First-principles data

stannite copper cadmium tin sulfide(001) surface in No. 121 was studied in r2SCAN+rVV10, where its surface energy equals 0.48 J/m².

The (321) surface of CoSn2 in I4/mcm was studied in r²SCAN, where its surface energy equals 0.81 J/m².